| formula | system | functional | remark | ¹⁷O quadrupolar coupling constant C_Q [MHz] |
|---|---|---|---|---|
| low-density amorphous structure of InGaZnO<sub>4</sub> at 5.53 grams per cubic centimetre | O atom (bonded to 3 In and 1 Zn at 2.15 to 2.19 Å), pristine, quenched model 8 | HSE06 on r²SCAN geometries | such values missed their lab check; a learned potential made the glass | 5.09 |